DFT-r2SCAN run on BaGe7N10 (011) surface (Pc, no. 7) (remark: may be polar) finished: surface energy = 1.5 J/m²
DFT-r2SCAN run on NaCaTa2O6 (Cmmm) finished: magnetic moment = 0.0 μB per atom